According to r2SCAN, an O vacancy near the interface of amorphous Al2O3 on amorphous InGaZnO4 (2.4 Å into the amorphous InGaZnO4 from interface 1, at a site bonded to 2 Ga + 1 Zn) (remark: one site in one model; a metastable level in HSE06; the glass itself may hold the carrier; the same calculation in HSE06 missed its lab check) has a transition level above valence band of amorphous InGaZnO4 (+1/0) of 1.46 eV.
At the HISS level, (C_O + H) near the a-SiO2/a-InGaZnO4 interface (model 2) (a-SiO2 side of interface 1, d = 1.7 Å) (remark: one site in one model; the passivant doesn't stay bonded at the defect; includes a wider rearrangement of the stack; the same calculation in HSE06 missed its lab check) shows a transition level above valence band of amorphous InGaZnO4 (+3/+1) of 1.76 eV.
According to TASK, V_O–F complex near the a-HfO2/a-InGaZnO4 interface (a-InGaZnO4 side of interface 1, d = 1.0 Å) (remark: one site in one model; one charge is only metastable; includes a wider rearrangement of the stack; the same calculation in HSE06 missed its lab check) has a transition level above valence band of amorphous InGaZnO4 (+1/0) of 3.94 eV.